PBEsol run on Ru (P63/mmc), interstitial N at the basal ⟨a⟩ edge dislocation, Burgers vector 1/3⟨11-20⟩, line along ⟨1-100⟩, glide plane (0001), one defect per 9.3 Å of line finished: distance between N and its closest neighboring atom at the core = 1.93 Å, q_Löwdin(N) at the dislocation core = -0.57 e, separation between the most favourable binding site and the centre of the dislocation core = 1.9 Å, ΔV/V (Voronoi) of its most favorable site in the clean core = 6.4 %
r2SCAN on r2SCAN+rVV10 geometries run on OH-terminated α-cristobalite SiO2(101) bearing 4.9 single Si–OH groups per square nanometer, C atom (in C4H10AlO; bonded to 3 H and Al) of the adsorbed product of the step O-H* + AlMe2(OiPr) → O-AlMe(OiPr)* + CH4, coverage 0.61 per nm² (remark: the product may have lower forms) finished: Q_Bader of C (ground state) = -0.74 e, Bader charge on core-ionised C, counting the hole's positive charge = -1.36 e, Bader electron gain ΔN of the adsorbate in response to core ionization (overestimates the transferred charge) = 0.09
r2SCAN run on Hf (hafnium) (#194), N bound to a monovacancy, N next to 5 Hf (remark: not checked against measurements; a site further from the vacancy may bind it more) finished: interstitial N–vacancy binding energy without zero-point correction (positive = attractive) = -0.50 eV, E_bind(N_i–vacancy) incl. ZPE (attraction positive) = -0.49 eV
scalar-relativistic CCSD(T) run on pair of neutral Al and V atoms in vacuum, lowest electronic state found, relative to the separate atoms (remark: not checked against measurements) finished: interaction energy at a separation of 1 Å = 67.75 eV, interaction energy at a separation of 1.1 Å = 42.52 eV, interaction energy at a separation of 1.2 Å = 27.32 eV, interaction energy at a separation of 1.3 Å = 18.07 eV, interaction energy at a separation of 1.4 Å = 11.86 eV, interaction energy at a separation of 1.5 Å = 8.106 eV
r2SCAN+rVV10 run on Sb_In in free-standing monolayer InSe finished: stable charge state at midgap Fermi level = 0.00 e
r2SCAN run on 4H-silicon carbide, Cu interstitial, 4H polytype, charge +1, atom: Cu with 4 C at 1.96 to 1.97 Å and 6 Si at 2.30 Å, part of the defect finished: QTAIM atomic charge of Cu in the ground state = 0.26 e
r2SCAN run on (O2)_i in amorphous In–Ga–Zn–O (In:Ga:Zn = 1:2:1), charge -2, as a peroxide ion, with O bonded to Ga at 1.87 Å, In at 2.13 Å, and O bonded to Zn at 1.97 Å, In at 2.54 Å (remark: a learned potential made the glass) finished: length of the O-O bond = 1.510 Å, highest harmonic vibrational frequency of the defect atoms (host fixed) = 850 cm^-1, average Bader charge of those O atoms = -0.73 e
r2SCAN+rVV10 run on TiO2 (α-PbO2 prototype, 8 f.u.) with 1 Er-for-Ti and 1 Ta-for-Ti substitutions, lowest arrangement found, stress-free (remark: this method missed its lab check; the α-PbO2-type cell is partly reconstructed; these methods wrongly put other TiO2 phases below rutile; the α-PbO2-type cell's phonons weren't tested) finished: total energy referenced to the rutile polymorph = -83.2 meV per formula unit
r2SCAN ΔSCF on r2SCAN+rVV10 geometries run on uncovered (111) face of CoSi2 with a terminal silicon–cobalt–silicon trilayer, surface Co atom (bonded to H and 7 Si, and to Al of the adsorbate; 0.4 Å below the adsorbate-free surface's top heavy atom) beside reacted AlHMe2 (split into CH3Al (on Co and Si), H (on Co and Si) and CH3 (on Si)), coverage 0.91 per nm² (remark: its lab check passed, but had no case like this; other products may be lower) finished: EB(Co 2p3/2) − EB(substrate Co 2p3/2) = -0.02 eV, initial-state contribution to the Co 2p3/2 core-level shift relative to the substrate peak = 0.14 eV, relaxation contribution to the Co 2p3/2 chemical shift with respect to the substrate peak = -0.16 eV
r2SCAN+rVV10 run on chlorinated m-HfO2(-111) with 9.2 Cl/nm², top Hf atom (originally bonded to 4 O and 3 Cl) carrying 1 en (en = ethylenediamine), 1.31 nm² cell (remark: includes the strain of a crowded layer) finished: Bader charge on Hf = 2.50 e, sum of the Bader charges of the ligands = 0.23 e, displacement of the Hf atom away from the surface = 3.33 Å, minimum bond length of the Hf atom to the surface = 2.52 Å, number of bonds still linking the Hf atom to the surface = 4
BEEF-vdW on rescaled rev-vdW-DF2 geometries run on substitutional Al at a site 1.8 Å below the Rh(100) surface (remark: the same calculation in rev-vdW-DF2 missed its lab check on pure metals) finished: substitution energy of Al for Rh relative to bulk Al and bulk Rh = -1.99 eV, E_segr from a like site at 3.7 Å depth to this site (negative if exothermic) = -0.30 eV
r2SCAN on HSE06 geometries run on diamond cubic silicon (#227), Ru interstitial, charge +1, spin 1/2, about D2d symmetry, nucleus: Si with 4 Si at 2.36 Å, 6.11 Å from the atom with the most spin, mean of 8 alike (remark: the isotropic part lacks core polarization) finished: isotropic part of the ²⁹Si hyperfine tensor = -1.95 MHz, ²⁹Si anisotropic hyperfine parameter b (with A∥ = a + 2b) = -0.75 MHz
harmonic transition-state theory on RPBE//rev-vdW-DF2 run on bond scission in CH3CHCH* yielding CH3CCH* + H* on hexagonal MoSi2(10-11) terminated by Si atoms finished: log10(kf/s⁻¹) at 200 °C = 4.8, log10(kf/s⁻¹) at 300 °C = 6.1, log10(kf/s⁻¹) at 400 °C = 7.1, log10 kb (s⁻¹ per site, unit coverages) at 300 °C = 4.8
r2SCAN+rVV10 run on cerium-doped HfO2, antipolar orthorhombic phase (Pbca), dopant concentration 6.25% of cation sites, clamped to the polar phase's (001) plane at 0% biaxial strain, in its own lowest orientation, one quasi-random Hf30Ce2O64 cell finished: mean qB(Ce) = 2.41 e, mean qB(Hf) = 2.73 e, mean qB(O) = -1.35 e
CCSD(T)//ωB97X-D3(BJ) run on gas-phase electron-impact dissociative ionization e + SiHClI2 → SiHI2⁺ + Cl + 2e (remark: not checked against measurements) finished: thermochemical threshold Eth(0 K) = 11.78 eV
ωB97M-V//ωB97X-D3(BJ) run on precursor complex in the gas-phase ligand metathesis of ZrCl4 with Zn(C2H5)2 giving Zr(C2H5)Cl3 and Zn(C2H5)Cl, singlet (remark: not checked against measurements) finished: relative enthalpy ΔH at 298 K (isolated reactants taken as zero) = -26.1 kJ/mol
B2GP-PLYP-D3(BJ)//ωB97X-D3(BJ) run on gas-phase dissociative electron attachment e⁻ + GeMe2(tBu) → GeMe2 + tBu⁻ (remark: not checked against measurements; a structure keeps a stray imaginary mode) finished: thermochemical threshold Eth(0 K) = 1.91 eV
PBEsol run on supported Ru_2 cluster on θ-TaN(0001) terminated by a complete NH layer at the next N positions (remark: an idealized termination; the same calculation in r2SCAN+rVV10 missed its lab check; reactions weren't searched for, so a lower one may exist) finished: energy of the surface-bond-breaking configuration relative to the lowest-energy intact configuration = -1.44 eV
PBEsol + Boltzmann transport run on L11 PtCu (R-3m) (remark: the same calculation in r2SCAN missed its lab check) finished: λa at 295 K, electron mean free path from (ρλ)_a/ρph,a = 24.3 nm, c-axis electron mean free path at 295 K, ρλ/ρph = 32.1 nm, a-axis electron mean free path at 295 K (current-weighted average) = 26.3 nm, c-axis electron mean free path at 295 K (current-weighted average) = 32.7 nm
PBEsol ΔSCF on r2SCAN+rVV10 geometries run on Si3N4(0001) (β phase, NH2: 6.0 nm⁻², NH: 6.0 nm⁻²), surface N atom (bonded to Si, and to Mo of the adsorbate; accepting an H bond from N; level with the adsorbate-free surface's top heavy atom) beside the adsorbed product of the step N-MoF5* + NH3 → N-MoF4(NH2)* + HF (earlier: MoF6 binds at N-H and loses F as HF), coverage 0.67 per nm² (remark: its lab check passed, but had no case like this; the product may have lower forms; less sure, as electrons probably drifted into a level that the hole pulls down) finished: EB(N 1s) (adsorbate-free surface E_vac = 0, calibrated to one experimental line) = 400.91 eV, EB(N 1s) − EB(substrate N 1s) = 0.36 eV
r2SCAN run on reduced-density amorphous InGaZnO4 (ρ = 4.75 g cm⁻³), O atom (of a hydroxyl; neighbours Ga at 1.94 Å (which has 4 O), Zn at 2.07 Å (4 O), Zn at 2.44 Å (5 O); H at 0.990 Å; 0.99 Å from the defect) at interstitial H (charge -1; as a hydroxyl; nearest metals Ga at 2.4 Å, Ga at 2.5 Å, Zn at 2.5 Å, Zn at 3.2 Å and In at 3.4 Å) (remark: such values missed their lab check; a learned potential made the glass; metals trap two of the electrons, and in HSE06 such forms are almost never as stable as charge +1; includes a lasting rearrangement of the glass) finished: ¹⁷O quadrupole coupling constant (C_Q) = -4.48 MHz, electric-field-gradient (EFG) asymmetry η = 0.84
harmonic transition-state theory on optB88-vdW//rev-vdW-DF2 run on CH3CH* dissociation into CH3* and CH* on Cu(111) (remark: the same calculation in rev-vdW-DF2 missed its lab check on barriers) finished: log10(kf/s⁻¹) at 200 °C = -1.1, log10(kf/s⁻¹) at 300 °C = 1.3, log10(kf/s⁻¹) at 400 °C = 3.0, log10 kb (s⁻¹ per site, unit coverages) at 300 °C = 8.1
transition-state theory on HSE06-D3(BJ)//r2SCAN+rVV10 run on wurtzite CoO(0001) with 5.7 bridging OH per nm² (a model of native cobalt oxide), pyridine adsorbed, 1.40 nm² cell, gas at 10 Pa (remark: not checked against measurements; includes a rearrangement of the surface) finished: base-10 logarithm of the equilibrium fractional coverage of the intact adsorbate at 250 °C, without reactions = -3.4
ωB97M-V//ωB97X-D3(BJ) run on gas-phase dissociative electron attachment e⁻ + AsMe2(NHMe) → AsMe(NHMe)⁻ + CH3 (remark: not checked against measurements) finished: thermochemical threshold Eth(0 K) = 2.00 eV